DFT results

When a free-standing HfO<sub>2</sub> slab (parent phase: tetragonal P42/nmc, orientation: (100), cation layers: 8) (indexed on a 3.6 × 3.6 × 5.2 Å cell, with 1 × (O replaced by 2 F) on each face per 37 Å² cell) is calculated with r2SCAN on r2SCAN+rVV10 geometries (remark: not checked against measurements), the bulk energy of the parent phase with respect to monoclinic P21/c bulk is 147.5 meV per cation.
We ran r2SCAN+rVV10 on a nonpolar o-phase (Pbcn) ZrO<sub>2</sub> (100) film with 6 layers of metal ions and vacuum on both sides (indexed on a 5.0 × 5.6 × 5.2 Å cell, with 1 H2O taken up on each face per 29 Å² cell) (remark: not checked against measurements) and found that its bulk energy of the parent phase with respect to monoclinic P21/c bulk is 142.5 meV per cation.
We ran r2SCAN+rVV10 on a free-standing (110) film of 6 cation layers cut from tetragonal (P42/nmc) Hf0.5Zr0.5O2 (indexed on a 3.6 × 3.6 × 5.2 Å cell, Hf and Zr in alternate planes, with 1 × (O replaced by 2 Cl) on each face per 26 Å² cell) (remark: not checked against measurements) and found that its bulk energy of the parent phase with respect to monoclinic P21/c bulk is 94.9 meV per cation.